Calculated properties

Ruddlesden-Popper Sr2SnO4 in I4/mmm by PBE -> electron effective mass 0.35 m0